Formula; Symmetry; Functional; Result
CaCuGe2O6; #15; r2SCAN+U; net magnetization 0.00 μB per atom
MnZrF8; #65; r2SCAN; "mean Li half-cell voltage on discharge to 1.5 V 3.23 V; specific capacity Q for Li at potentials ≥ 1.5 V 360 mAh/g; relative volume change upon reaction with lithium down to 1.5 V 17 %"
Ni2IrO5; #7; r2SCAN+U; calculated energy band gap 0.00 eV
Ni3Al4; #139; r2SCAN; net magnetization 0.00 μB per atom